We ran DFT-r2SCAN on zirconium nickel germanide (Zr8Ni3Ge) (P422, tetragonal) (on the lattice of Zr8Si3Ge) (remark: without LO-TO splitting) and found that its ω_max(Γ) is 212 cm-1.

We ran PET-MAD-S 1.6 (machine-learned potential) on hafnium tantalum gallium carbide (HfTaGaC) (P-3m1, trigonal) (remark: without LO-TO splitting) and found that its ω_max(Γ) is 599 cm-1.